At the DFT (PBEsol) level, a neutral oxygen vacancy defect (Vac_O) (3-fold site) in tetragonal hafnium zirconium titanium oxide (Hf2ZrTiO8) in I-42m (24-atom cell, from the pure elements) shows a formation energy E_f of 6.03 eV.

At the PET-OMat-S (machine-learned potential) level, Sn2GeSi3N8 in Pm shows a formation energy per atom of -0.44 eV atom⁻¹.

At the DFT (PBEsol) level, triclinic ScInSiGeO7 in P1 shows a computed band gap of 3.08 eV.

Measurements on bulk Si (Fd-3m) find a smallest direct gap of 3.38 eV (298 K, approximate, transition at zone centre, electromodulation reflectance). At the hybrid DFT (HSE06) level, the (111) silicon surface (15.7 Å film, hydrogen-capped) shows a computed E_g^dir of 2.414 eV.

At the LDA (VWN) level, hexagonal Ga2SeS in P-6m2 shows a computed largest spacing between adjacent energy levels near the Fermi level of 0.971 eV and a computed energy of the lowest unoccupied state relative to the highest occupied state of 0.971 eV.

At the DFT (PBEsol) level, InGaSTe in Pmn21 shows a compression modulus of 31 GPa.

At the optB88-vdW level, a neutral B-on-Al antisite in FeAl2B6 in C2/m (27-atom cell) shows an electronic density of states near the Fermi level (within about 0.4 eV) of 0.283 states/eV per atom, a degree of spin polarisation around E_F of -11.77 %, a net spin magnetic moment per cell of 4.828 Bohr magnetons and a max. atomic spin moment m_s of 1.572 Bohr magnetons.

At the rev-vdW-DF2 level, a sheet of rhombohedral GeSb2S2Te2 in R3m (1 layer) shows a computed E_g^dir of 0.354 eV.